Computed values

We ran HSE06 on ordered AgCd₂In₀.₅Ga₀.₅Se₄ [Amm2] and found that its mean interatomic distance between indium and its 4 nearest neighbouring atoms is 2.586 Å.

When the (110) surface of Hf2Zr2NbN5 [I4mm] (9.0 Å film) is calculated with r2SCAN+SOC (remark: doubtful: it includes the strain energy of another functional's geometry), the surface energy per unit area is 1.50 J/m².

When Sn on the Ti site (7-fold site) in Ti₃B₄ [C2/m] (sublattice concentration 1/15) is calculated with PBEsol, the substitution energy E_sub is 3.52 eV.

We ran PBEsol on HfZrS3 [C2/m] and found that its V/N is 19.3 Å³ per atom.

When LiAg₃ZrSe₄ [P-43m] is calculated with SevenNet-0 (machine-learned potential), the Hill-averaged shear modulus GH is 10.50 GPa, the Hill Young's modulus EH is 28.26 GPa, the elastic constant C11 is 51.29 GPa, the elastic constant C12 is 20.21 GPa, the elastic constant C44 is 8.04 GPa and the Poisson's ratio from the Hill-averaged bulk and shear moduli is 0.346.

When a free-standing 2D crystal of MgSnO₂ [Pmm2] (number of layers: 2) is calculated with HSE06, the calculated band-gap energy is 2.25 eV.

When the (001) surface of Ca2CdO3 [Immm] (5.0 Å film) is calculated with r2SCAN, the valence band maximum below the vacuum level is 3.01 eV.

When a (001) slab of HoAu₂ [I4/mmm] (d_slab = 4.5 Å) is calculated with HISS (remark: doubtful), the density of states within about 0.2 eV of the Fermi energy is 0.507 states/eV per atom.

When Ge on the Ga site in MgGa₂SnAs₄ [I-42m] (sublattice concentration 1/8) is calculated with mBEEF (remark: doubtful: it includes the strain energy of another functional's geometry), the substitution energy E_sub is 1.31 eV.

We ran M06-HF on CuGaTeS [Cc] and found that its median ħω of optical transitions is 11.30 eV.

We ran r2SCAN on a (100) slab of ZrIrSi [Pnma] (d_slab = 6.5 Å) and found that its density of states within about 0.2 eV of the Fermi energy is 0.720 states/eV per atom.

We ran r2SCAN on Mn on the Co site in double perovskite Sr₂CoTeO₆ (sublattice concentration 1/4) and found that its substitution energy E_sub is -1.91 eV.

When a (100) slab of In₈Al [I4/mmm] (d_slab = 5.1 Å) is calculated with HISS (remark: doubtful: it includes the strain energy of another functional's geometry), the surface energy per unit area is 0.49 J/m².

We ran HSE06 on Fe₂Co₃ [R-3m] and found that its density of states within about 0.2 eV of the Fermi energy is 0.296 states/eV per atom, its degree of spin polarisation around EF is -27.93 % and its maximum atom-resolved spin moment is 3.127 Bohr magnetons.

When Bi₃SbAsSe₂ [P-1] is calculated with LDA, the density of states within about 0.4 eV of the Fermi energy is 0.321 states/eV per atom.

When a (010) slab of ordered ZnSe₀.₅Te₀.₅ [Cm] (d_slab = 10.4 Å) is calculated with LDA (remark: doubtful: it includes the strain energy of another functional's geometry), the surface energy per unit area is 0.43 J/m².